Formula, Case, Method, Remark, Result
a-In–Ga–Zn–O with cation ratio In:Ga:Zn = 3:2:1, "Zn atom (bonded to 4 O; 2.88 Å from the defect) at an O vacancy holding one H (charge -1; as H on metal; the missing O was bonded to 2 In, 1 Ga and 1 Zn; nearest metals Ga at 1.6 Å, In at 2.1 Å, In at 2.2 Å, Zn at 2.9 Å and Zn at 3.0 Å)", HSE06 on r2SCAN geometries, "such values missed their lab check; a learned potential made the glass; it may ionize in a larger cell; metals trap two of the electrons, and in HSE06 such forms are almost never as stable as charge +1", ⁶⁷Zn C_Q -15.9 MHz
Ga-Zn-O in the amorphous phase (Ga:Zn at. ratio 1:5), "Zn atom (bonded to 4 O; 3.96 Å from the defect) at an O vacancy (charge 0; the missing O was bonded to 1 Ga and 2 Zn; nearest metals Zn at 1.6 Å, Zn at 1.6 Å, Ga at 2.4 Å, Zn at 2.7 Å and Zn at 2.8 Å)", LAK on r2SCAN geometries, such values missed their lab check; a learned potential made the glass, ⁶⁷Zn C_Q 23.2 MHz
a-In–Ga–Zn–O with cation ratio In:Ga:Zn = 3:1:1, "Zn atom (bonded to 4 O; 3.67 Å from the defect) at an O vacancy with one H 3.6 Å away (charge -1; as H on metal; the missing O was bonded to 2 In and 1 Zn; the metals nearest to the vacant site are In at 1.6 Å, In at 2.1 Å, In at 2.2 Å, Zn at 2.6 Å and Zn at 3.1 Å)", HSE06 on r2SCAN geometries, "such values missed their lab check; a learned potential made the glass; it may ionize in a larger cell; metals trap two of the electrons, and in HSE06 such forms are almost never as stable as charge +1", ⁶⁷Zn C_Q 20.0 MHz
In-Zn-O in the amorphous phase (In:Zn at. ratio 1:2), "Zn atom (bonded to 4 O; 3.86 Å from the defect) at an O vacancy holding one H (charge -1; as H on metal; the missing O was bonded to 4 Zn; nearest metals Zn at 1.8 Å, Zn at 1.8 Å, Zn at 2.0 Å, Zn at 2.1 Å and Zn at 2.9 Å)", HSE06 on r2SCAN geometries, "such values missed their lab check; a learned potential made the glass; it may ionize in a larger cell; metals trap two of the electrons, and in HSE06 such forms are almost never as stable as charge +1", ⁶⁷Zn C_Q 19.8 MHz
amorphous In-Zn oxide (In:Zn = 5:1), "Zn atom (bonded to 5 O at 1.93 to 2.14 Å), defect-free, quenched sample 4", HSE06 on r2SCAN geometries, such values missed their lab check; a learned potential made the glass, ⁶⁷Zn C_Q -13.3 MHz
a-In–Ga–Zn–O with cation ratio In:Ga:Zn = 1:3:6, "Zn atom (bonded to 4 O; 2.47 Å from the defect) at an O vacancy (charge +2; the missing O was bonded to 1 Ga and 2 Zn; nearest metals Zn at 1.8 Å, Ga at 2.4 Å, Zn at 2.5 Å, Zn at 2.7 Å and Ga at 2.8 Å)", HSE06 on r2SCAN geometries, such values missed their lab check; a learned potential made the glass; includes a lasting rearrangement of the glass, ⁶⁷Zn C_Q -31.6 MHz
In-Zn-O in the amorphous phase (In:Zn at. ratio 1:5), "Zn atom (bonded to 4 O; 2.61 Å from the defect) at interstitial H (charge -1; as H on metal; nearest metals Zn at 1.7 Å, Zn at 1.7 Å, Zn at 2.6 Å, In at 2.6 Å and In at 3.3 Å)", r²SCAN, such values missed their lab check; a learned potential made the glass; usually not the lowest form at this charge, ⁶⁷Zn C_Q 18.5 MHz; quadrupolar asymmetry parameter ηQ 0.75
amorphous In-Ga-Zn oxide (In:Ga:Zn = 2:1:3), "Zn atom (bonded to 4 O; to 5 O without the defect; 2.56 Å from the defect) at an O vacancy with one H 2.2 Å away (charge -1; as H on metal; the missing O was bonded to 1 Ga and 2 Zn; the metals nearest to the vacant site are In at 1.6 Å, In at 1.8 Å, Ga at 2.5 Å, Zn at 2.6 Å and Zn at 3.2 Å)", r²SCAN, "such values missed their lab check; a learned potential made the glass; the structure isn't a minimum in HSE06; metals trap two of the electrons, and in HSE06 such forms are almost never as stable as charge +1; includes a lasting rearrangement of the glass", ⁶⁷Zn C_Q 10.8 MHz; quadrupolar asymmetry parameter ηQ 0.37
a-In–Ga–Zn–O with cation ratio In:Ga:Zn = 1:2:1, "Zn atom (bonded to 4 O; 2.79 Å from the defect) at an O vacancy (charge 0; the missing O was bonded to 1 In and 2 Ga; nearest metals Ga at 1.6 Å, In at 1.9 Å, Ga at 2.4 Å, Zn at 2.8 Å and In at 3.6 Å)", HSE06 on r2SCAN geometries, such values missed their lab check; a learned potential made the glass, ⁶⁷Zn C_Q 14.5 MHz
a-In–Ga–Zn–O with cation ratio In:Ga:Zn = 1:1:4, "Zn atom (bonded to 4 O at 1.91 to 2.09 Å) (the lower in coupling of 2 such), quenched sample no. 6, free of defects", HSE06 on r2SCAN geometries, such values missed their lab check; a learned potential made the glass, ⁶⁷Zn C_Q 23.4 MHz
melt-quenched amorphous InGaZnO₄ (quench rate 270 K/ps), "Zn atom (bonded to 4 O; 2.63 Å from the defect) at an O vacancy with one H 3.6 Å away (charge -1; as H on metal; the missing O was bonded to 2 In and 1 Ga; the metals nearest to the vacant site are Zn at 1.5 Å, In at 1.9 Å, Zn at 2.1 Å, Zn at 2.6 Å and Ga at 3.0 Å)", HSE06 on r2SCAN geometries, "such values missed their lab check; a learned potential made the glass; metals trap two of the electrons, and in HSE06 such forms are almost never as stable as charge +1; includes a lasting rearrangement of the glass", ⁶⁷Zn C_Q 36.1 MHz
In-Zn-O in the amorphous phase (In:Zn at. ratio 2:1), "Zn atom (bonded to 4 O at 1.94 to 2.08 Å), quenched sample no. 4, free of defects", HSE06 on r2SCAN geometries, "such values missed their lab check; a learned potential made the glass; the sign means little, as η is near 1", ⁶⁷Zn C_Q 18.6 MHz
a-In–Ga–Zn–O with cation ratio In:Ga:Zn = 2:1:2, "Zn atom (bonded to 4 O at 1.87 to 2.00 Å), quenched sample no. 7, free of defects", r²SCAN, "such values missed their lab check; a learned potential made the glass; the sign means little, as η is near 1", ⁶⁷Zn C_Q 18.8 MHz; quadrupolar asymmetry parameter ηQ 0.99
Ga-Zn-O in the amorphous phase (Ga:Zn at. ratio 1:2), "Zn atom (bonded to 4 O; 2.44 Å from the defect) at interstitial H (charge -1; as a hydroxyl; nearest metals Ga at 2.3 Å, Zn at 2.4 Å, Zn at 2.6 Å, Zn at 2.7 Å and Zn at 3.0 Å)", r²SCAN, "such values missed their lab check; a learned potential made the glass; metals trap two of the electrons, and in HSE06 such forms are almost never as stable as charge +1; includes a lasting rearrangement of the glass", ⁶⁷Zn C_Q -23.6 MHz; quadrupolar asymmetry parameter ηQ 0.53
In-Zn-O in the amorphous phase (In:Zn at. ratio 1:1), "Zn atom (bonded to 4 O at 1.96 to 2.00 Å) (the higher in coupling of 2 such), quenched sample no. 6, free of defects", HSE06 on r2SCAN geometries, such values missed their lab check; a learned potential made the glass, ⁶⁷Zn C_Q 21.9 MHz
a-In–Ga–Zn–O with cation ratio In:Ga:Zn = 1:1:2, "Zn atom (bonded to 4 O; 3.35 Å from the defect) at interstitial H (charge -1; as a hydroxyl; nearest metals Zn at 2.5 Å, Ga at 2.5 Å, Zn at 2.6 Å, Ga at 2.7 Å and Zn at 2.8 Å)", HSE06 on r2SCAN geometries, "such values missed their lab check; a learned potential made the glass; metals trap two of the electrons, and in HSE06 such forms are almost never as stable as charge +1; includes a lasting rearrangement of the glass", ⁶⁷Zn C_Q -21.1 MHz
Ga-Zn-O in the amorphous phase (Ga:Zn at. ratio 2:1), "Zn atom (bonded to 4 O; 3.57 Å from the defect) at an O vacancy holding two H (charge 0; as two H on metals; the missing O was bonded to 2 Ga and 2 Zn; nearest metals Ga at 2.2 Å, Ga at 2.4 Å, Zn at 2.5 Å, Zn at 2.6 Å and Ga at 3.6 Å)", LAK on r2SCAN geometries, such values missed their lab check; a learned potential made the glass, ⁶⁷Zn C_Q 30.3 MHz
In-Zn-O in the amorphous phase (In:Zn at. ratio 1:3), "Zn atom (bonded to 4 O; 3.23 Å from the defect) at interstitial H (charge +1; as a hydroxyl; nearest metals Zn at 2.3 Å, Zn at 2.4 Å, In at 2.7 Å, Zn at 2.9 Å and Zn at 3.2 Å)", r²SCAN, such values missed their lab check; a learned potential made the glass; includes a lasting rearrangement of the glass, ⁶⁷Zn C_Q -15.1 MHz; quadrupolar asymmetry parameter ηQ 0.69
Ga-Zn-O in the amorphous phase (Ga:Zn at. ratio 1:1), "Zn atom (bonded to 4 O; 3.64 Å from the defect) at an O vacancy (charge 0; the missing O was bonded to 2 Ga and 1 Zn; nearest metals Ga at 1.2 Å, Ga at 1.7 Å, Zn at 2.7 Å, Ga at 3.1 Å and Zn at 3.3 Å)", r²SCAN, such values missed their lab check; a learned potential made the glass, ⁶⁷Zn C_Q 24.2 MHz; quadrupolar asymmetry parameter ηQ 0.68